{"compound": "amorphous Na2Si2O5", "system": "reaction Na-O + H2O → Na-OH + H-O of one molecule with one Na-O bond, at one 2.2 Å bond picked as typical, with the attacked Na bonded to 6 O, and the leaving O to 1 Si and 3 Na at angles of 93°, 103° and 124° to the bond, at the transition state", "method": "r²SCAN+rVV10", "remark": "a learned potential made the glass; other bonds change too; the attacked bond doesn't fully break", "Bader effective charge of the Na being attacked [e]": 0.88, "Bader charge on the leaving O atom [e]": -1.46, "Bader charge q of the O from the incoming molecule [e]": -1.40, "Bader charge of the transferred hydrogen [e]": 0.60}